Calculated properties

Formula & Symmetry & Method & Theoretical band gap [eV] \\
\hline
VTi₄S₆Se₄ & P3m1, no. 156 & PBEsol+DMFT & 0.0 \\